First-principles data

- a-InGaZnO4, In atom (bonded to 5 O and 1 H; to 6 O without the defect; 2.16 Å from the defect) at an O vacancy holding one H (charge +1; as H on metal; the missing O was bonded to 1 In, 1 Ga and 1 Zn; nearest metals Zn at 1.9 Å, Ga at 2.0 Å, In at 2.2 Å, Ga at 2.6 Å and Ga at 2.9 Å): DFT (r2SCAN) (remark: not checked against measurements; a learned potential made the glass; without the cell's charged background, about 0.2 eV higher per unit of positive charge; with the core hole its sign may differ) initial-state In 1s binding-energy shift (relative to its element's mean in the defect-free film) 0.06 eV, initial-state In 1s binding-energy shift (relative to the same atom without the defect) 0.32 eV